According to PBEsol, hexagonal lanthanum oxide (No. 164) has an RMS radius of the self-trapped hole of 2.0 Å and a hole self-trapping energy E_ST (polaron equations) of 0.39 eV.